Calculated properties

HSE06@PBE predicts that ZrO2 in P42/nmc (+2% uniaxial strain along [001], other dimensions held) has a computed band gap of 6.16 eV. In the lab, unstrained ZrO2 (tetragonal, P42/nmc) shows a band gap of 5.8 eV.